## MnHfGe (P-62m), (10-10) slab, 11.3 Å thick
r²SCAN results
magnetic moment: 0.91 μB/atom

## CoCu (P-6m2), (11-20) surface, 8.6 Å film
PBE results
magnetic moment: 0.83 μB/atom

## CuNiCo$_2$ (I4/mmm)
WC results
magnetic moment: 0.96 μB/atom

## TiTaO4 (P21/c)
HSEsol results
magnetic moment: 0.17 μB/atom

## hexagonal iron germanide (P6/mmm), (10-10) slab, 15.6 Å thick
LDA results
magnetic moment: 0.55 μB/atom

## niobium disilicide, (0001) surface slab, about 9 Å thick, with chromium in place of the outermost niobium
PBE results
magnetic moment: 0.40 μB/atom

## titanium monosilicide, (001) surface slab, about 10 Å thick, with aluminum in place of the outermost silicon
PBEsol results
magnetic moment: 0.15 μB/atom

## CoMgO$_2$ (Pmn2$_1$), (100) slab, 4.9 Å thick
PBE results
remark: not the ground state
magnetic moment: 0.75 μB/atom